compound & symmetry & case & theory & remark & magnetization M [μB per atom] \\
\hline
orthorhombic NiRbCsCl5 & Imm2 & - & PBEsol+SOC & - & 0.12 \\
orthorhombic Ni2AsPO8 & Imm2 & - & WC & - & 0.17 \\
monoclinic Cu5Co2 & C2/m & - & hybrid DFT (HSE06) & doubtful: the cells may be in different spin or electronic states, so their differences needn't come from the stated change & 0.54 \\
hexagonal AuNiMn4N2 & P-6m2 & - & DFT (r2SCAN) & - & 1.62 \\
monoclinic MnCaCsCl6 & C2 & (100) face, slab thickness = 3.5 Å & r2SCAN+rVV10 & - & 0.44 \\
orthorhombic Ga6NiCo5 & Cmmm & (010) face, slab thickness = 12.0 Å & DFT (r2SCAN) & doubtful & 0.23 \\
FeCo6Ni2 & Immm & (110) surface, 9.3 Å film & DFT-LDA & - & 1.57 \\
LaUAs2 & P4/mmm & - & MGGAC & - & 0.66 \\
Ba2CoB2O6 & C2/m & (100) surface, 4.2 Å film & DFT (r2SCAN) & not the ground state & 0.27 \\
trigonal MnSrCs2Br6 & P-3m1 & (10-10) face, slab thickness = 13.3 Å & DFT (r2SCAN) & - & 0.50 \\
monoclinic Ni2Ba6S7O & C2 & - & DFT (PBEsol) & - & 0.25 \\
tetragonal Mn3Ta2Hf & P4/mmm & (110) face, slab thickness = 4.3 Å & hybrid DFT (HSE06) & - & 1.08 \\
trigonal NiFe2Mn & P3m1 & - & DFT (PBEsol) & - & 0.31 \\
monoclinic VTeI & P21/m & - & rev-vdW-DF2 & - & 0.67 \\
monoclinic Al5GaMn4 & C2/m & (100) face, slab thickness = 11.8 Å & WC & - & 1.10 \\
Rh2NiSn & Fm-3m & (110) surface, 6.5 Å film & DFT (r2SCAN) & - & 0.45 \\
orthorhombic GaV2Ti2S8 & Imm2 & (110) face, slab thickness = 4.8 Å & DFT (PBEsol) & - & 0.05 \\
Zr3Se & - & thin film exposing the (110) face, approximately 8 Å thick, with Ti on the outermost Zr sites & DFT (r2SCAN) & - & 0.48 \\
FePt2 & - & (10-10) film, about 13 Å thick, with Cr for the outermost Fe & DFT (PBEsol) & - & 1.19 \\
LiFeAl2O6 & C2/m & (010) surface, 8.4 Å film & HISS & not the ground state & 0.30 \\
cubic SnRuMn2 & F-43m & (110) face, slab thickness = 6.4 Å & DFT (PBEsol) & - & 1.62 \\
cubic AmAs & Fm-3m & - & DFT (PBEsol) & - & 3.00 \\
monoclinic Cr2PdNiNa4F14 & C2/m & - & LDA+U & doubtful: a missing or small moment may come from starting with too little spin, or none & 0.27 \\
tetragonal CrTi4N5 & I4/mmm & (110) face, slab thickness = 8.4 Å & DFT (r2SCAN) & not the ground state & 0.27 \\